DFT results

compound & symmetry & case & functional & remark & result \\
\hline
Nb-doped rutile GeO$_{2}$ (P42/mnm) with 4.17% of the Ge sites substituted (1.5×10²¹ cm⁻³) & - & periodically repeated neutral dopants, lattice constants fixed at the undoped r2SCAN values, no SOC & HSE06 on r2SCAN geometries & not checked against measurements; one dopant per cell can't show mixed charge states & free-carrier-to-dopant ratio n$_{free}$/N$_{dop}$ (carriers in host bands) 0.00 \\
magnesium on the hafnium site near the interface of a-HfO$_{2}$ on a-InGaZn$_{4}$O$_{7}$ & - & depth 0.7 Å in a-HfO$_{2}$ from interface 1, CN(O) = 5, E$_{F}$ at the a-InGaZn$_{4}$O$_{7}$ VBM, chemical potentials from hcp Mg and hcp Hf & hybrid DFT (HSE06) & one site in one model; a hybrid's energy for a metal is a doubtful reference; not checked against measurements & defect formation energy E$_{f}$ for q = +1 4.52 eV; defect formation energy E$_{f}$ for q = 0 5.75 eV; defect formation energy E$_{f}$ for q = -1 7.63 eV \\
Si(100)-(2×1):H (one H per dimer atom) & - & reaction Si-H* + AlH3(NMe3) → Si-AlH2(NMe3)* + H2 (ligand exchange on a hydrogen-ended surface), in-plane supercell area of 1.18 nm² & HSE06-D3(BJ)//r2SCAN+rVV10 & not checked against measurements & E(pre-reaction complex) − E(surface) − E(gas-phase reactant) -0.55 eV; reaction energy after byproduct desorption, relative to the separated reactants -0.71 eV; reaction energy ΔE$_{r}$ before product desorption, referenced to the separated reactants -0.64 eV \\
amorphous indium gallium oxide with an atomic In:Ga ratio of 2:1 & - & O atom (neighbours Ga at 1.93 Å (which has 5 O), In at 2.08 Å (5 O), Ga at 2.21 Å (4 O), In at 2.40 Å (6 O); 3.01 Å from the defect) at interstitial H (charge -1; as H on metal; nearest metals Ga at 1.6 Å, In at 2.1 Å, Ga at 3.0 Å, Ga at 3.1 Å and Ga at 3.4 Å) & r2SCAN ΔSCF & not checked against measurements; a learned potential made the glass; usually not the lowest form at this charge; without the cell's charged background, about 0.2 eV higher per unit of positive charge & O 1s core-level shift (CLS) from the mean O binding energy in the pristine film -0.36 eV \\
extra Sn atom in methyl-doped organosilicate glass (SiCOH) at one CH3 to three Si & - & charge state 0, averaged over the lowest-energy site in each cell & DFT (r2SCAN) & not checked against measurements; the glass is a bond-switching model & solution energy with bulk tin as the reference state 2.20 eV; solution energy relative to an isolated Sn atom -0.92 eV \\
Al$_{2}$O$_{3}$-covered Si(001) & - & Al atom (bonded to 5 O at 1.79 to 2.05 Å; 2.1 Å from the defect's centre; 2.0 Å into the amorphous Al2O3 from the interface) at an O vacancy (charge +2; 2.8 Å into the amorphous Al2O3 from the interface) in a stack & HSE06 ΔSCF & atoms' shifts narrowly missed their lab check; one small model of the interface; includes a wider rearrangement of the stack; the frozen core made Al's shifts 12% off in test molecules & E$_{B}$(Al 2p, with defect) − E$_{B}$(Al 2p, same atom without defect) 1.30 eV \\
reaction Ru(EtCp)(dmpd)* + O* → Ru(CH3C(CH2)CHC(CH2)CH2)(EtCp)* + OH* on Ru(10-15) & - & dmpd: 2,4-dimethylpentadienyl & rev-vdW-DF2 & the barrier may be far too high, as the path may not begin at the reactant's lowest pose & C–H distance in the transition state, breaking bond 1.43 Å; transition-state H–O distance for the bond being formed 1.35 Å; magnitude of the TS imaginary frequency with the slab atoms held fixed 1656 cm^-1 \\
Mo & Im$\bar{3}$m, cubic & brittle cleavage along a (100) sheet of Cu solutes occupying Mo lattice sites, Cu areal density 2.52 nm⁻², i.e. 1 per 4 in-plane primitive cells, uncharged cell, interlayer spacing 1.58 Å at the cut & DFT (r2SCAN) & r2SCAN probably overstates the clean faces' magnetism & largest local moment μ$_{max}$ for a cleavage gap opened by 2.2 Å without relaxation 0.94 μ_B; largest magnetic moment on any atom after complete rigid separation 1.12 μ_B \\
amorphous HfO$_{2}$ on an amorphous SiO$_{2}$ substrate & - & Hf atom (bonded to 6 O at 2.01 to 2.21 Å; bonded to the added O; 1.4 Å into the amorphous HfO2 from the interface) at interstitial O (charge +2; 1.8 Å into the amorphous HfO2 from the interface) in a stack & hybrid DFT (HSE06) & one small model of the interface; includes a wider rearrangement of the stack; atoms move off their sites & ground-state intrinsic atomic orbital (IAO) charge on the hafnium atom 1.59 e \\
α-cristobalite SiO$_{2}$(101) with a single-silanol density of 4.9 nm⁻² & - & band of the antisymmetric C-H stretch of CH3 bonded to Si (6 modes per cell) at the reacting site before the step O-SiMe3* + [AlMe2(OiPr)]2 → O-Al2Me3(OiPr)2* + SiMe4 (earlier: SiMe3(NMe2) binds at O-H and loses NMe2 as HNMe2), in-plane cell area of 1.6 nm² & rev-vdW-DF2 & not checked against measurements & surface-normal component of the infrared intensity per cell 14 km/mol \\
the transition state of the gas-phase ligand exchange MoH2Cp2 + Al(N(CH3)2)3 → MoH(N(CH3)2)Cp2 + AlH(N(CH3)2)2 & - & singlet path & ωB97X-D3(BJ) & - & modulus of the imaginary frequency ω‡ 449 cm^-1; internuclear distance R(Mo–Al) of the additional bond between the two reactant fragments 3.27 Å; bond order (Mayer) of the additional Mo···Al bonding interaction between the reactants 0.18; Σq_Hirshfeld (atoms of reactant 1) 0.38 e \\
hexagonal GeO$_{2}$ & - & interstitial H, spin-polarized, total moment 1 μB at charge state 0 and 0 μB at charge state -1 & DFT (r2SCAN) & one charge is never the lowest (negative U); such values missed their lab check & Franck–Condon shift d$_{FC}$ in charge state 0, from the geometry of charge state -1 2.39 eV \\
Ni at the coincidence interface of Ir(111) with Si-terminated 3C-SiC(111) & - & one solute atom per 0.77 nm², matched at 4:3 surface cells, rotated by 30°, SiC strained by 1.9% and 1.9% & DFT (PBEsol) & the same calculation in r2SCAN missed its lab check; an idealized interface, with no sites tried inside the SiC; the conductor would break within itself first; includes a transfer of charge that parted faces wouldn't have & Rice-Wang change in work of separation per solute atom, solute on the SiC fracture surface (negative if embrittling) 0.29 eV \\
InP & - & vacant P site complexed with interstitial H, 0 charge state, C_2v configuration & DFT (r2SCAN) & the cell may be too small; may depend on the cell's size and k-points & ⟨d(H–In)⟩ over 2 In neighbors of the defect H 2.005 Å; total spin magnetic moment 0 μ_B \\
5-fold site on the FeF$_{3}$(01$\bar{1}$2) surface & - & reaction Fe* + F* + Hhfac(g) → Fe(hfac)* + HF(g) at a top Fe atom (originally bonded to 5 F), surface area of 1.33 nm² per cell & RPBE//r2SCAN+rVV10 & not checked against measurements & ligand-uptake reaction energy 0.76 eV \\
amorphous Ga-Zn oxide (Ga:Zn = 1:5) & - & Zn atom (bonded to 4 O; 3.74 Å from the defect) at an O vacancy (charge +2; the missing O was bonded to 1 Ga and 3 Zn; nearest metals Zn at 1.8 Å, Zn at 2.1 Å, Zn at 2.3 Å, Ga at 2.5 Å and Zn at 3.2 Å) & LAK on r2SCAN geometries & such values missed their lab check; a learned potential made the glass & ⁶⁷Zn quadrupole coupling constant (C_Q) 16.1 MHz \\
gaseous Zr(OMe)4(NCMe) & - & name: (acetonitrile)tetramethoxozirconium & ωB97X-D3(BJ) & - & energy of zero-point vibrations 5.788 eV \\
O-vacancy defect near the interface of an amorphous La$_{2}$O$_{3}$ film on amorphous HfO$_{2}$ & - & site in the amorphous HfO$_{2}$ film, 1.2 Å off interface 2, bonds to 3 hafnium and 1 lanthanum & TASK & one site in one model; a metastable level in HSE06; the same calculation in HSE06 missed its lab check & ε(+1/0) − E$_{VBM}$, a-La$_{2}$O$_{3}$ 3.52 eV \\
initially bare α-Al$_{2}$O$_{3}$(1$\bar{1}$02) slab carrying 8.2 adsorbed HBr per nm² & - & reaction HBr(g) → HBr(surface, split or whole), surface area of 1.22 nm² per cell & rev-vdW-DF2//r2SCAN+rVV10 & not checked against measurements; a rebuilt layer, which a real surface needn't reach & average reaction energy from zero to this coverage -1.28 eV; ΔE$_{r}$ averaged over the coverage interval starting at 6.6 nm⁻² and ending at this coverage -0.22 eV \\
HfZrO$_{4}$ & Pc, monoclinic & C replacing O complexed with Ga replacing Hf, spin-1/2 center of approximate C1 symmetry in the 0 charge state, on the O site bonded to 2 Hf and 1 Zr (mean bond length 2.11 Å), polar o-phase, Hf and Zr ordered on alternate (001) planes & DD-PBE0 on HSE06 geometries & this charge is never the stable one & integrated spin density summed over all C sites 0.75 electrons; integrated spin density summed over all Ga sites 0.01 electrons; integrated spin density summed over all Hf sites 0.02 electrons; integrated spin density summed over all O sites 0.20 electrons; integrated spin density summed over all Zr sites 0.02 electrons \\
alpha-Ga2O3 & R-3c & As on O's site, charge +5, As relaxed off the site, like an interstitial beside a vacancy & r2SCAN + T-matrix & not checked against measurements; the defect's scattering is probably a little low; a charged defect's resonance can depend on the cell's size; rough, as a distortion around the defect is nearly unstable & lowest phonon scattering resonance frequency (sharp or broad) from phase-shift analysis 1.6 THz \\
3C-SiC & - & interstitial Pt, q = +2 & DFT (PBEsol) & from a small supercell, whose images affect the defect strongly & interatomic distance r(Pt–C) to the 4th closest C atom 2.45 Å; k$_{stretch}$(Pt–C) for the 4th nearest C 3.2 eV/Å²; d(Pt–Si) for the 3rd nearest Si atom 2.46 Å; Pt–Si stretching force constant for the 3rd nearest Si atom 6.5 eV/Å² \\
a bilayer of H-WSTe (S-W-Te from the bottom) sliding from AbA BaB to AbA CbC stacking & - & sites lettered from the bottom, anions in capitals & DFT-LDA & not checked against measurements & lattice constant a (taken from the isolated layer and kept fixed) 3.300 Å \\
amorphous indium gallium oxide with an atomic In:Ga ratio of 3:1 & - & Ga atom (neighbours O at 1.84, 1.87, 1.91, 2.01 and 2.10 Å; nearest metal In at 3.04 Å; 2.38 Å from the defect) at an O vacancy (charge +2; the missing O was bonded to 3 In and 1 Ga; nearest metals In at 2.1 Å, Ga at 2.4 Å, In at 2.5 Å, In at 2.7 Å and Ga at 3.3 Å) & LAK on r2SCAN geometries & such values missed their lab check; a learned potential made the glass & ⁷¹Ga C_Q -18.4 MHz; EFG asymmetry parameter η 0.56 \\
Hf$_{0.5}$Zr$_{0.5}$O$_{2}$ (Pca2₁) doped with Sn at 6.25% of the cation sublattice & - & (111) film, biaxial strain ε = -2%, one quasi-random cation arrangement in a Hf$_{15}$Zr$_{15}$Sn$_{2}$O$_{64}$ cell & r2SCAN+rVV10 & - & effective number of nearest neighbors of Sn 6.7; mean bond length at Sn sites 2.109 Å; effective number of nearest neighbors of Hf 6.8; mean bond length at Hf sites 2.118 Å; effective number of nearest neighbors of Zr 6.8; mean bond length at Zr sites 2.131 Å \\
clean Al(111) surface & - & band of the skeletal bend at C bonded to Mo and O (mixed with the skeletal bend at Mo bonded to three Al and five C; the 4th highest in wavenumber of 4 such; one mode per cell) at the reacting site after the step Mo(CO)6 → Mo(CO)5* + CO*, in-plane cell area of 1.1 nm² & rev-vdW-DF2 & not checked against measurements; the product may have lower forms & surface-normal component of the infrared intensity per cell 0.0 km/mol \\
RuSi & Pm$\bar{3}$m, cubic & fully relaxed (123)[11$\bar{1}$] shear deformation & DFT (r2SCAN) & past the first instability in r2SCAN & smallest ruthenium–silicon separation at maximum stress between atoms that were neighbours at zero strain 2.44 Å; longest Ru-Si distance at maximum stress among pairs that are neighbours in the undeformed lattice 2.97 Å; min. Ru-Ru distance at max. stress (neighbors defined at zero strain) 2.83 Å; maximum Ru-Ru distance at maximum stress among pairs that are neighbors at zero strain 3.14 Å; min. Si-Si distance at max. stress (neighbors defined at zero strain) 2.83 Å; maximum Si-Si distance at maximum stress among pairs that are neighbors at zero strain 3.14 Å \\
an O vacancy with added H near the interface of amorphous Al2O3 on amorphous SiO2 & - & 0.5 Å into the amorphous SiO2 from interface 1 & TASK & one site in one model; a metastable level in HSE06; the defect moves or rebonds away from this site; includes a wider rearrangement of the stack; an unsure charge correction; the same calculation in HSE06 missed its lab check & ε(+1/0) − E$_{VBM}$, a-Al$_{2}$O$_{3}$ 4.44 eV \\
NaCl & Fm$\bar{3}$m, cubic & under [110] uniaxial tensile stress & DFT (r2SCAN) & - & ε$_{trans}$ along [001] at ε$_{axial}$ = +1% -0.1 %; ε$_{trans}$ along [001] at ε$_{axial}$ = +2.5% -0.3 %; ε$_{trans}$ along [001] at ε$_{axial}$ = +5% -0.6 %; ε$_{trans}$ along [001] at ε$_{axial}$ = +7.5% -1.0 %; ε$_{trans}$ along [001] at ε$_{axial}$ = +10% -1.5 %; ε$_{trans}$ along [001] at ε$_{axial}$ = +12.5% -1.9 % \\
monoclinic ZrO2 & P21/c & Os on Zr's site, charge -3, spin 1/2, about C1 symmetry, nucleus: Zr with 7 O at 2.10 to 2.25 Å, 2.9 Å from the atom with the most spin & r2SCAN on HSE06 geometries & not checked against measurements; this charge is never the stable one & quadrupolar coupling constant of ⁹¹Zr -27.5 MHz \\
hydrogen interstitial defect in amorphous In-W-Zn oxide of metal composition In:W:Zn = 3:1:2 & - & model 4 (155 atoms/cell), Fermi level at E$_{C}$, reservoir ½H$_{2}$ & hybrid DFT (HSE06) & a learned potential made the glass; the activation energy is too high, to judge by measurements on In-Ga-Zn oxides & combined formation (lowest) and long-range migration energy, E$_{f}$ + E$_{b}$, in the +1 charge state 0.58 eV \\
wurtzite AlN & P63mc & Mg on Al's site next to a vacancy of N, charge +1, spin 1/2, about Cs symmetry, nucleus: Al with 3 N at 1.83 to 1.85 Å, with the most spin, mean of 2 alike & DD-PBE0 on HSE06 geometries & - & ²⁷Al quadrupolar coupling constant 23.0 MHz; site spin magnetisation (Voronoi-cell integration) 0.218 electrons \\